When Mg₁₅Mn (P-6m2, #187) is calculated with r2SCAN meta-GGA, the d(log moment)/d(log volume) is 0.27 and the bulk modulus is 40.5 GPa.

When La₂Rh₃Pt (R-3m, #166) is calculated with r2SCAN meta-GGA, the N_5d(EF) of La in states/(eV·La atom) is 0.41, the N_4f(EF) of La in states/(eV·La atom) is 0.062, the N_4d(EF) of Rh in states/(eV·Rh atom) is 0.56 and the N_5d(EF) of Pt in states/(eV·Pt atom) is 0.35.

We ran r2SCAN shifted to the HSE06 gap on Mn₂GaCr₃S₈ (R-3m, #166) and found that its index of refraction at 589 nm for light polarized perpendicular to the c-axis is 3.09 and its refractive index along the c axis at 589 nm is 3.10.

We ran HSE06 hybrid DFT on Ca₂Pd₄Ge₃ (Cmce, #64) and found that its theoretical energy band gap is 0.00 eV.

When C19H14IN (P-1) is calculated with r2SCAN+rVV10, the conduction-band effective mass is 10.00 m_0.

When GdBO₃ (C2/c, #15) is calculated with r2SCAN meta-GGA, the effective hole mass along a direction tilted 6° from the normal to the a–b plane is 3.9 m_0, the hole mass along the b-axis is 14 m_0 and the hole effective mass mh* at 6° from [100] is 18 m_0.

We ran r2SCAN+rVV10 shifted to the HSE06 gap on BaAsSe₂F (P-1, #2) and found that its theoretical energy difference ΔE (absorption onset minus band gap) is 0.29 eV, its direct optical absorption onset E_onset at 10 μm⁻¹ is 2.76 eV, its linear absorption coefficient (direct transitions, 589 nm) is 0.00 per μm and its photovoltaic efficiency limit of a 0.5 μm film from direct optical transitions is 12.8 %.

When La3TiSe6 (Cmc21) is calculated with r2SCAN+rVV10, the first-neighbor distance r(Ti–Se) is 2.45 Å and the first-neighbor distance r(La–Se) is 2.93 Å.

When C16H22N10O10 (P-1) is calculated with r2SCAN+rVV10, the incompressibility is 14 GPa.

When La₂PtZn₄Ga₃ (P-4m2, #115) is calculated with r2SCAN meta-GGA, the hyperbolic window width is 0.00 eV and the average interband contribution to Im(ε) in the 800–2500 nm range is 39.

We ran r2SCAN meta-GGA on Rh4ZnB3 (Pmmm) and found that its interband contribution to ε2 at 0.5 eV is 55, its interband contribution to ε2 at 0.75 eV is 33, its interband contribution to ε2 at 1 eV is 24, its interband contribution to ε2 at 1.25 eV is 20, its interband contribution to ε2 at 1.5 eV is 18 and its interband contribution to ε2 at 2 eV is 14.

When Cu6TiGeS8 (F-43m) is calculated with r2SCAN meta-GGA, the number of electrons in occupied 4p states per Ge atom is 2.1, the number of electrons in occupied 3p states per S atom is 4.8 and the occupied S 3p band center relative to the Fermi level is -3.80 eV.

When Sc4OsHg3 (P4/mmm) is calculated with r2SCAN meta-GGA, the N_3d(EF) of Sc in states/(eV·Sc atom) is 0.91, the N_5d(EF) of Os in states/(eV·Os atom) is 0.13 and the N_5d(EF) of Hg in states/(eV·Hg atom) is 0.032.

We ran r2SCAN meta-GGA on ScO (P6₃/mmc, #194) and found that its V/N is 11.1 Å3/atom.

We ran r2SCAN+rVV10 on GdScBr₆ (C2, #5) and found that its principal component of the electric field gradient at the gadolinium site is 3.30 ×10²¹ V/m², its EFG asymmetry (Gd) is 0.39, its magnitude of CQ(Gd) is 101 MHz, its max. NQR freq. (Gd) is 51.9 MHz, its principal component of the electric field gradient at the scandium site is -0.28 ×10²¹ V/m² and its EFG asymmetry (Sc) is 0.51.

We ran r2SCAN meta-GGA on MgZrRuRh (F-43m) and found that its elastic constant C11 is 268 GPa, its elastic constant C12 is 110 GPa and its elastic constant C44 is 68.8 GPa.